Computed values

CuO (copper(II) oxide) (Cmce, orthorhombic)
functional: r²SCAN+rVV10
cell parameter a: 3.904 Å
lattice constant b: 5.212 Å
c lattice constant: 7.836 Å
ρ$_{calc}$: 6.628 g/cc
mean nearest-neighbour distance: 1.962 Å
shortest O–neighbor distance in the first coordination shell: 1.962 Å
observed: CuO (C2/c): density 6.4 g/cm³ (293 to 298 K)